Within optB86b-vdW, plutonium diselenide [P4/nmm, tetragonal] (+0.5% biaxial strain in the (001) plane) is found to have a density of states N(E) averaged over approximately EF ± 0.2 eV of 1.978 states/eV per atom, a spin polarisation in the vicinity of the Fermi level of 92.24 % and a highest spin moment of any atom of 5.015 Bohr magnetons.